PBEsol run on cubic Sr3NTe(210) slab (Pm-3m) finished: E_surf = 0.36 J/m2
r2SCAN run on TiP-type zirconium monoarsenide(20-21) slab (P63/mmc) finished: E_surf = 1.29 J/m2
r2SCAN run on monoclinic Ca2PbZrO6(112) slab (P21/c) finished: E_surf = 1.21 J/m2
r2SCAN run on monoclinic Ba2Ir3O10(111) slab (C2/m) (remark: perhaps lowered by a distortion) finished: E_surf = 0.94 J/m2
r2SCAN run on tetragonal LuZnGaO4(110) slab (P4122) finished: E_surf = 1.12 J/m2
r2SCAN run on orthorhombic K2Th2Se5(114) slab (Cmc21) finished: E_surf = 0.45 J/m2
r2SCAN run on cubic Ni5Cu2Zn6(111) slab (I-43m), non-spin-polarized finished: E_surf = 1.69 J/m2
r2SCAN run on tetragonal ordered Mg0.25Zn0.75Se(102) slab (I-42m) finished: E_surf = 0.44 J/m2
r2SCAN run on hexagonal Y3Zr2Sn3(0001) slab (P63/mcm) finished: E_surf = 1.26 J/m2
r2SCAN run on hexagonal BeAl2C2(10-10) slab (P63/mmc) finished: E_surf = 1.39 J/m2
r2SCAN run on monoclinic Zn23SiS24(010) slab (Cm) finished: E_surf = 0.54 J/m2
r2SCAN run on orthorhombic LuHf2Pt3Sn2Bi(130) slab (Imm2) finished: E_surf = 1.63 J/m2